Calculated properties

YFeSi₂ (Cmcm) was studied in r2SCAN, where its incompressibility equals 117 GPa.
InAsO₃ (Pnma) was studied in r2SCAN, where its incompressibility equals 125 GPa.
Within r2SCAN, SrPt₅Si₁₂ (C2/m) is found to have an incompressibility of 144 GPa.
Within r2SCAN+rVV10, Nd₂Ag₂InSn (P3m1) is found to have an incompressibility of 71 GPa.